elpasolite-type K2LiFeF6 / PBEsol, Reuss's bound at 300 K / Reuss-averaged bulk modulus at room temperature (PBEsol) 41.2 GPa
BaB2C5 [C2] / PBEsol, Reuss's bound at 300 K / Reuss-averaged bulk modulus at room temperature (PBEsol) 101.1 GPa